Calculated properties

When O8TeWZr [P2, #3] is calculated with r2SCAN, the magnetic moment is 0.00 Bohr magnetons per atom.
When NiS8Ti4 [F-43m, #216] is calculated with r2SCAN, the volume is 18.4 Å³ per atom.
We ran r2SCAN on Ba4SiTe2 [I-42d] and found that its calculated density is 4.94 g/cm³, its energy relative to the most stable decomposition products is 21 meV/atom and its E_coh per atom is 3.86 eV per atom.
When Sm3InS6 [Pnnm] is calculated with r2SCAN (remark: 4f levels left out), the computed energy gap is 1.28 eV.
When Ge10LiMoSe4Te8 [P3m1, #156] is calculated with r2SCAN+rVV10, the energy relative to the most stable decomposition products is 117 meV/atom.
We ran r2SCAN+rVV10 on AsCdPSi [I212121, #24] and found that its calculated density is 4.58 g/cm³, its energy relative to the most stable decomposition products is 6 meV/atom and its E_coh per atom is 3.42 eV per atom.
When I18Mg3Sn4Zr [P3, #143] is calculated with HSE06, the volume is 43.4 Å³ per atom.
We ran r2SCAN on Dy2NaO4Rb [R-3m, #166] and found that its volume is 15.4 Å³ per atom.
We ran r2SCAN+rVV10 on CdNa2S4Sn [I-4, #82] and found that its volume is 25.8 Å³ per atom.
We ran revTPSS on AsBaCu [P213, #198] and found that its formation enthalpy is -0.69 eV per atom.
We ran r2SCAN on a neutral N vacancy in ZrMoN2 [Pnma] (N-rich) and found that its energy of formation is 2.25 eV.
When C8ClGa7Ti16 [P-6m2, #187] is calculated with PBEsol, the G is 114 GPa and the modulus of elasticity in tension is 271 GPa.
When the (112) surface of Mo4NiC2 [I4/mmm] (no spin) is calculated with r2SCAN, the surface energy γ is 1.96 J m-2.
When Ga4N13P3Si3 [P-43n, #218] is calculated with HSE06, the computed energy gap is 4.33 eV.
We ran derived from HSE06, and from the study of a defect (r2SCAN, against HSE06's band edges, with one trapped carrier's self-interaction removed) on the point defect Be_Al in AlNOZn [P21/c, #14] and found that its depth of the dopant acceptor level from the nearest band edge is 1.60 eV.
When the (110) surface of InGa7As8 [F-43m] is calculated with r2SCAN+rVV10, the CBM depth below vacuum (semi-local functional) is 4.36 eV and the semi-local DFT ionization potential (IP) is 5.10 eV.
We ran r2SCAN on Co3Th [Cmcm, #63] and found that its magnetic moment is 0.00 Bohr magnetons per atom.
When La7IrO12 [R-3] is calculated with the study of doping limits (r2SCAN, against HSE06's band edges), the p-type doping limit above the VBM is 0.05 eV and the n-type Fermi-level pinning position below the conduction band edge is 2.62 eV.
When Y3As2O [P4/nmm] is calculated with r2SCAN, the volume is 21.7 Å³ per atom.
When LiMo6Na3Se8 [P-1, #2] is calculated with HSE06, the computed direct gap Eg^dir is 1.96 eV and the computed band gap with SOC is 1.78 eV.
When LiCa3YO5 [C2] is calculated with r2SCAN, the formation enthalpy is -3.17 eV per atom.
We ran r2SCAN+rVV10 on BiMgO6Sb [P-421m, #113] and found that its formation enthalpy is -1.73 eV per atom.
We ran r2SCANh on NaS4SiSr4 [C2, #5] and found that its volume is 26.9 Å³ per atom.
When NbTc3Ti2 [Cmmm, #65] is calculated with r2SCAN, the magnetic moment is 0.00 Bohr magnetons per atom.